First-principles data

HSE06 ΔSCF on r²SCAN+rVV10 geometries gives a surface Zn atom (bonded to 3 O, and to C of the adsorbate; 0.7 Å below the adsorbate-free surface's top heavy atom) beside intact adsorbed Pt(MeCp)Me3 on a-InGaZnO4 functionalized with OH at 6.9 groups/nm² (surface coverage 0.86 nm⁻²) (remark: its lab check passed, but had no case like this; one small patch, and a learned potential made the glass; the surface is metastable, as it has a lower form; partly dissociated, with a bond stretched by over 18%; its calibration, in a metal, may not carry over; a bond of the surface opens) a BE(Zn 2p3/2) relative to E_vac of the surface prior to adsorption (single-line experimental calibration) of 1026.52 eV.